hydroxylated monoclinic ZrO₂(1̄11) with 4.5 bridging OH nm⁻², reaction O-H* + MoCl5 → O-MoCl4* + HCl at a full inhibitor layer of trimethoxy(propyl)silane (bound by Si(nPr)(OMe)3 + H* → SiC5H13O2* + CH4O; 2.3 per nm²), less one molecule per cell,, lateral cell area: 1.33 nm²; optB88-vdW//r2SCAN+rVV10 (remark: not checked against measurements; other bonds change too); transition-state energy (relative to the separated reactants): -2.59 eV; shift of the transition-state energy by the inhibitor (inhibited less uninhibited surface, each at its best site): -0.71 eV; reaction energy (from the separated reactants to the adsorbed products): -2.86 eV; reaction energy (from the separated reactants to the separated products): -2.57 eV
Mo (110), bare, reaction MoO2Cl2 → MoO2Cl2* (between the inhibitors) at a full inhibitor layer of 1-octanethiol (bound by OctSH → C8H17S* + ½ H2; 5.9 per nm²), less one molecule per cell,, lateral cell area: 1.54 nm²; optB88-vdW//r2SCAN+rVV10 (remark: not checked against measurements; the reference layer relaxed to a lower form; the top may be a constrained point on the way into the layer); transition-state energy (relative to the separated reactants): -0.36 eV; activation barrier (from the adsorbed state): 0.41 eV
OCH₃-functionalized α-cristobalite SiO₂(101) (4.9 groups nm⁻²), reaction Mo(CO)6 → Mo(CO)5* + CO, lateral cell area: 1.63 nm²; optB88-vdW//r2SCAN+rVV10 (remark: r2SCAN+rVV10 missed its lab check on barriers); transition-state energy (relative to the separated reactants): 0.69 eV
Ir (111), bare, reaction MoCl5 → MoCl4* + Cl* at a full inhibitor layer of aniline (bound by aniline → aniline*; 1.3 per nm²), lateral cell area: 1.59 nm²; optB88-vdW//r2SCAN+rVV10 (remark: not checked against measurements); transition-state energy (relative to the separated reactants): -3.43 eV; activation barrier (from the adsorbed state): 0.40 eV; shift of the transition-state energy by the inhibitor (inhibited less uninhibited surface, each at its best site): -0.25 eV; reaction energy (from the separated reactants to the adsorbed products): -4.62 eV
bare Cu(111), reaction CoCp(CO)2 → Co(C5H5)(CO)* + CO* (CoCp(CO)2 = dicarbonyl(cyclopentadienyl)cobalt) at a full inhibitor layer of acetylacetone (enol) (bound by Hacac → C5H7O2* + ½ H2; 2.7 per nm²), less one molecule per cell,, 1.48 nm² cell; optB88-vdW//r2SCAN+rVV10 (remark: not checked against measurements; an unconfirmed saddle; the inhibitors move aside, over an unknown barrier); transition-state energy (relative to the separated reactants): -0.75 eV; activation barrier (from the adsorbed state): 0.28 eV; shift of the transition-state energy by the inhibitor (inhibited less uninhibited surface, each at its best site): -0.11 eV
Ru (0001), bare, reaction Hf(NMe2)4 → C8H23HfN4* + H* (by C-H scission; Hf(NMe2)4 = tetrakis(dimethylamido)hafnium) at a full inhibitor layer of butyltrihydroxysilane (bound by Si(nBu)(OH)3 → SiC4H11O3* + ½ H2; 5.1 per nm²), less one molecule per cell,, lateral cell area: 1.57 nm²; r2SCAN+rVV10 (remark: not checked against measurements; from a constrained structure, not a true saddle; the reference layer relaxed to a lower form); transition-state energy (relative to the separated reactants): 1.64 eV; activation barrier (from the adsorbed state): 2.27 eV; shift of the transition-state energy by the inhibitor (inhibited less uninhibited surface, each at its best site): 5.21 eV
Si(110) surface with each topmost Si atom capped by one hydrogen atom, reaction Si-H* + MoOCl4 → Si-(MoOCl4·H)*, lateral cell area: 1.25 nm²; optB88-vdW//r2SCAN+rVV10 (remark: r2SCAN+rVV10 missed its lab check on barriers; the path was followed in a higher electronic state); transition-state energy (relative to the separated reactants): 0.39 eV
amorphous HfO2 with 6.7 OH per nm², reaction O-H* + GaCl3 → O-GaCl2* + HCl at a full inhibitor layer of aniline (bound by aniline + OH* → C6H6N* + H2O; 4.2 per nm²), less one molecule per cell,, 1.19 nm² cell; rev-vdW-DF2//r2SCAN+rVV10 (remark: not checked against measurements; one patch of a glass that a learned potential made); transition-state energy (relative to the separated reactants): -0.28 eV; activation barrier (from the adsorbed state): 0.72 eV; shift of the transition-state energy by the inhibitor (inhibited less uninhibited surface, each at its best site): 0.63 eV; reaction energy (from the separated reactants to the adsorbed products): -0.74 eV; reaction energy (from the separated reactants to the separated products): -0.42 eV
amorphous Al₂O₃ surface with 7.2 F atoms per nm², reaction F* + HfCl4 → Cl* + HfFCl3 at a full inhibitor layer of (dimethylamino)trimethylsilane (bound by SiMe3(NMe2) → SiMe3(NMe2)*; 0.9 per nm²), lateral cell area: 1.11 nm²; r2SCAN+rVV10 (remark: not checked against measurements; from a constrained structure, not a true saddle; one patch of a glass that a learned potential made; the slab has a lower form); transition-state energy (relative to the separated reactants): -0.78 eV; activation barrier (from the adsorbed state): 0.65 eV; shift of the transition-state energy by the inhibitor (inhibited less uninhibited surface, each at its best site): -0.04 eV
W (110), bare, reaction HfCp2Cl2 → C10H9Cl2Hf* + H* (by C-H scission; HfCp2Cl2 = dichlorobis(cyclopentadienyl)hafnium) at a full inhibitor layer of aniline (bound by aniline → C6H6N* + ½ H2; 2.7 per nm²), less one molecule per cell,, lateral cell area: 1.48 nm²; optB88-vdW//r2SCAN+rVV10 (remark: not checked against measurements); transition-state energy (relative to the separated reactants): -0.66 eV; activation barrier (from the adsorbed state): 0.48 eV; shift of the transition-state energy by the inhibitor (inhibited less uninhibited surface, each at its best site): 0.88 eV; reaction energy (from the separated reactants to the adsorbed products): -1.50 eV
amorphous WO3 with 4.1 OH per nm² (a model of tungsten's native oxide), carrying the product of O-H* + Ru(EtCp)(dmpd) → O-Ru(EtCp)* + Hdmpd, reaction Ru(EtCp)* + H2 → RuH(EtCp)* + H* (with that H on an atom that held the fragment), lateral cell area: 1.46 nm²; optB88-vdW//r2SCAN+rVV10 (remark: not checked against measurements; one patch of a glass that a learned potential made; the precursor's own reaction is doubtful; the reference surface relaxed to a lower form); transition-state energy (relative to the separated reactants): 0.91 eV; reaction energy (from the separated reactants to the adsorbed products): 0.35 eV
bare (100) face of TiN, reaction Mo(CO)6 → Mo(CO)5* + CO* at a full inhibitor layer of CF3COOH (bound by CF3COOH → C2O2F3* + ½ H2; 5.6 per nm²), lateral cell area: 1.78 nm²; r2SCAN+rVV10 (remark: not checked against measurements; a surface atom is drawn up, over an unknown barrier; from a constrained structure, not a true saddle); transition-state energy (relative to the separated reactants): 4.27 eV; activation barrier (from the adsorbed state): 4.63 eV; shift of the transition-state energy by the inhibitor (inhibited less uninhibited surface, each at its best site): 5.36 eV
hydroxylated (0001) face of hexagonal wurtzite ZnO with OH in bridging positions at 5.6 groups per nm², reaction O-[C3H9Si]* + Hf(NMe2)4 → O-Hf(NMe2)3* + [C3H9Si]NMe2 (Hf(NMe2)4 = tetrakis(dimethylamido)hafnium) at a full inhibitor layer of (dimethylamino)trimethylsilane (bound by SiMe3(NMe2) + H* → SiC3H9* + C2H7N; 2.8 per nm²), lateral cell area: 1.44 nm²; r2SCAN+rVV10 (remark: not checked against measurements; a higher saddle may lie on the way; from a constrained structure, not a true saddle; the polar slab has an unscreened field); transition-state energy (relative to the separated reactants): 2.36 eV; activation barrier (from the adsorbed state): 2.92 eV
uncovered cubic TaN(100) in a distorted form, reaction [C4H9O3P]H* + HfCl4 → [C4H9O3P]HfCl3* + HCl at a full inhibitor layer of butylphosphonic acid (bound by BuPO3H2 → PC4H10O3* + ½ H2; 5.2 per nm²), lateral cell area: 1.54 nm²; r2SCAN+rVV10 (remark: not checked against measurements; a higher saddle may lie on the way; from a constrained structure, not a true saddle; the ideal slab's distortion is peculiar to this cell); transition-state energy (relative to the separated reactants): 1.96 eV; activation barrier (from the adsorbed state): 2.49 eV
a-MoO₃ with 4.1 OH/nm² (Mo native oxide model), reaction [C5H4N]H* + MoO2Cl2 → [C5H4N]MoO2Cl* + HCl at a full inhibitor layer of pyridine (bound by pyridine → C5H4N* + H*; 2.0 per nm²), lateral cell area: 1.46 nm²; optB88-vdW//r2SCAN+rVV10 (remark: not checked against measurements; from a constrained structure, not a true saddle; one patch of a glass that a learned potential made); transition-state energy (relative to the separated reactants): -0.48 eV